Calculations on the (11-20) surface of Ba2MgAu (space group R3m) (19.0 Å film) with SCAN+rVV10 yield a density of electronic states g(E) within roughly 0.2 eV on either side of the Fermi level of 0.894 states/eV per atom.

Calculations on MnNi3 (space group I4/mmm) with r2SCAN (remark: not the ground state; doubtful: it includes the strain energy of another functional's geometry) yield an enthalpy of formation of -0.1 eV per atom.

Calculations on SrPdTe (space group I41md) with PET-OMAD-S (machine-learned potential) yield an incompressibility of 60 GPa.

Calculations on ZrNiSi (space group Imm2) with LDA yield a density of electronic states g(E) within roughly 0.2 eV on either side of the Fermi level of 0.660 states/eV per atom.

Calculations on ReCoSi (space group P-62m) with r2SCAN yield a calculated energy gap of 0.0 eV.

With LDA, we obtain for the (001) Sr2ZnO3 surface (space group C2/c) (17.7 Å film) an E_vac − E_CBM of 2.7 eV.

With MACE-MPA-0 (machine-learned potential), we obtain for Fe_Ni in CoNi2Cu3Al6 (space group Cmmm) (1 in 4) an energy of substitution of 0.4 eV.

Calculations on a neutral P vacancy in AsP (space group P3m1) (36-atom cell, As-rich) with HSE06+D3(BJ) (remark: doubtful: it includes the strain energy of another functional's geometry) yield a formation energy E_f of 2.3 eV.